Simulation summary

Within LAK on r2SCAN geometries, an O atom (bonded to 4 Zn at 1.90 to 2.01 Å) in amorphous In-Ga-Zn oxide (In:Ga:Zn = 4:2:3) (defect-free, quenched sample 1) (remark: such values missed their lab check; a learned potential made the glass) is found to have an oxygen-17 quadrupolar coupling C_Q of -2.39 MHz.